[GGA-PBE] Mg2GeSiO6 in R3: atomic volume = 9.6 Å3/atom
[GGA-PBEsol] TiCoCu2 in #99, at 1.5 GPa: atomic volume = 12.0 Å3/atom